According to DFT (r2SCAN), Ni5Si3(111) surface (C2/c, no. 15) (spin polarisation off) has a vacuum work function of 4.96 eV.

According to DFT (r2SCAN), AlOY3 (Pm-3m, no. 221) has an E_f of -1.48 eV/atom.

At the r2SCAN+rVV10 level, S4SiTl2 (P-1, no. 2) shows a mean refractive index change per unit pressure of 74.29 10⁻³ per GPa, a highest AO figure of merit for longitudinal acoustic waves of 369.18 10⁻¹⁵ s³/kg and a largest Brillouin scattering figure of merit n⁷p²/ρv of 5692.9 10⁻⁹ m² s/kg.

At the DFT (r2SCAN) level, tripod kagome Mg2Nd3O14Sb3 shows an atomic volume of 12.8 Å³ per atom.

At the hybrid DFT (HSE06) level, Tl3PbZrTe4I (P21/c) shows a computed smallest direct band-gap energy Eg,dir of 0.98 eV and a computed Eg^SOC of 0.58 eV.

According to DFT (r2SCAN), calcium hafnate (R3c, no. 161) has a r2SCAN phonon thermal conductivity in the a direction at 300 K from Boltzmann transport theory of 8.26 W/m·K, a phonon thermal conductivity along b at 300 K from r²SCAN Boltzmann transport calculations of 8.26 W/m·K, a lattice thermal conductivity along the c axis at 300 K (BTE, r2SCAN) of 8.46 W/m·K, a Λ at κ_cum/κL = 0.5 (r2SCAN phonon BTE, 300 K) of 61.2 nm, an isotopically pure average lattice thermal conductivity at 300 K (r2SCAN, BTE) of 8.36 W/m·K and a 4-phonon to total scattering rate ratio for heat-carrying modes (phonon BTE, r2SCAN, 300 K) of 4.0 %.

At the r2SCAN+U level, FeMn2O3 (P2, no. 3) shows a maximum on-site magnetic moment of 4.24 Bohr magnetons, a saturation magnetic polarisation Js of 0.00 T and an energy gain of the FM state over the most stable alternative spin configuration of -56 meV per magnetic atom.

According to evGW0 from r2SCAN, AlGaN2 (P3m1, no. 156) has a minimum direct band gap (evGW0) of 4.86 eV.